Simulation summary

compound & space group & system & functional & result \\
\hline
Li2BaTe2 & P-3m1 & - & DFT-PBEsol & Debye temperature from elastic wave velocities 209.1 K \\
As1 Ge2 P2 Sb1 Zn2 & P1 & +1.6% biaxial strain in the (001) plane & DFT-r2SCAN & volume per atom 22.9 Å3/atom \\